First-principles data

the gas-phase reaction FeCpI(CO)2 → FeCpI(CO) + CO
functional: a collision-limit estimate on ωB97M-V//PBE0-D3(BJ)
remark: not checked against measurements; unsure, as CCSD(T) disagrees; a ground state's spin is unsure
log10 of an upper bound on the high-pressure rate constant in s⁻¹ (200 °C): 8.9
log10 of an upper bound on the high-pressure rate constant in s⁻¹ (300 °C): 10.7
log10 of an upper bound on the high-pressure rate constant in s⁻¹ (400 °C): 11.9